First-principles data

[ωB97M-V/SMD//B3LYP-D4 with no outer waters] [Pt(C2H4NO2)2] dissolved in water, square planar, singlet, ligand bound by 2 amine N and 2 carboxyl O; ligand, in any protonation state: glycinate: IAO charge on Pt = 0.80 e, mean intrinsic atomic orbital charge per glycinate ligand = -0.40 e, partial charge on the most positive H atom from intrinsic atomic orbital analysis = 0.355 e
[ωB97M-V//r²SCAN+rVV10] Cl-terminated (-111) surface of monoclinic HfO2 with 9.2 Cl atoms per nm², ligand transfer Cl* + HCOOH → HCOO* + HCl, which hands HCOO to a top Hf atom (originally bonded to 4 O and 3 Cl), 1.31 nm² cell (remark: not checked against measurements; a far lower form of the product probably exists; includes the strain of a crowded layer; the product has a lower form): E_rxn, isolated reactants to isolated products = 0.19 eV
[r2SCAN] amorphous oxide with a metal composition of In:Ga:Zn = 1:4:1, O atom (bonded to 2 In, 1 Ga and 1 Zn; 2.73 Å from the defect) at an O vacancy holding one H (charge -1; as H on metal; the missing O was bonded to 1 In, 2 Ga and 1 Zn; nearest metals Zn at 2.1 Å, In at 2.2 Å, Ga at 2.2 Å, Ga at 2.8 Å and Zn at 3.1 Å) (remark: such values missed their lab check; a learned potential made the glass; it may ionize in a larger cell; metals trap two of the electrons, and in HSE06 such forms are almost never as stable as charge +1): ¹⁷O NMR quadrupolar coupling parameter C_Q = -2.00 MHz, EFG asymmetry parameter η = 0.68
[PBE0-D3(BJ)/SMD//B3LYP-D4] the aqueous cleavage of the Si-Si bond of SiF3-SiH2F (a cluster model of silicon) by HF2⁻, 3 further explicit waters, etchant at 1 mol/L, associative path (remark: this method missed its lab check): Gibbs energy of activation at 25 °C taken as the largest increase from the reactants or any preceding minimum = 64.7 kJ/mol, lg(k/s⁻¹) per bond from Eyring theory at 25 °C and c(etchant) = 1 mol/L = 1.5
[r²SCAN+rVV10 + spin-orbit coupling] Cl adatom adsorbed above the outer S atomic plane of free-standing monolayer Janus 2H-MoSSe (remark: such values missed their lab check): E(+1/0) - E_VBM = 0.36 eV, E_CBM - E(+1/0) = 1.23 eV, (+1/0) charge transition level relative to the vacuum level = -5.45 eV, E(0/-1) - E_VBM = 1.18 eV, E_CBM - E(0/-1) = 0.42 eV, (0/-1) charge transition level relative to the vacuum level = -4.63 eV
[r²SCAN ΔSCF on r²SCAN+rVV10 geometries] α-cristobalite SiO2(101) with 4.9 Q³ silanols/nm², O atom (in C3H9O5Si; bonded to 2 O) of the adsorbed product of the step O-SiMe(OMe)2* + O3 → O-Si(OMe)2(OOOMe)* (earlier: SiMe(OMe)3 binds at O-H and loses OMe as MeOH), coverage 0.61 per nm² (remark: its lab check passed, but had no case like this; the product may have lower forms): initial-state term of ΔE_B(O 1s) relative to the substrate line = 3.25 eV
[PBEsol] Ir(111)-(2×2)-O (fcc hollow, 1/4 ML), band of the C-C stretch of CH bonded to two C and Ru (mixed with the bend of CH bonded to two C and Ru; the 2nd highest in wavenumber of 4 such; 5 modes per cell) at the reacting site after the step Ru(EtCp)2 → C14H17Ru* + H* (Ru(EtCp)2 dissociates at a C-H bond of an ethyl's CH3), 1.0 nm² cell (remark: not checked against measurements; the product may have lower forms): per-cell infrared absorption intensity for light polarized normal to the surface = 1.0 km/mol
[DD-RSH-CAM] rhombohedral LaAlO3 (R-3c), Ag on Al's site: emission bandwidth at room temperature for electron capture by a center of charge 0 = 0.76 eV